DFT results

[r2SCAN+rVV10] amorphous C65B28H7 at 3.063 g/cm³ (remark: a learned potential made the glass; the glass is under strong stress): harmonic cV at 100 K = 0.0753 J/(g K), harmonic cV at 150 K = 0.208 J/(g K), harmonic cV at 200 K = 0.380 J/(g K), harmonic cV at 250 K = 0.568 J/(g K), harmonic cV at 300 K = 0.756 J/(g K), harmonic cV at 400 K = 1.09 J/(g K)
[r2SCAN+rVV10] a-Hf0.31Zr0.29La0.21Nb0.19O1.99 (remark: a learned potential made the glass): harmonic cV at 500 K = 0.418 J/(g K), harmonic cV at 600 K = 0.431 J/(g K)
[r2SCAN+rVV10] a-Si0.62B0.31Al0.07OxNy (N/(N+O) = 0.62) (remark: a learned potential made the glass): harmonic cV at 100 K = 0.204 J/(g K), harmonic cV at 150 K = 0.361 J/(g K), harmonic cV at 200 K = 0.505 J/(g K), harmonic cV at 250 K = 0.632 J/(g K), harmonic cV at 300 K = 0.743 J/(g K), harmonic cV at 400 K = 0.914 J/(g K)
[r2SCAN+rVV10] a-Si0.6Al0.4OxNy (N/(N+O) = 0.11) (remark: a learned potential made the glass): harmonic cV at 500 K = 0.985 J/(g K), harmonic cV at 600 K = 1.05 J/(g K)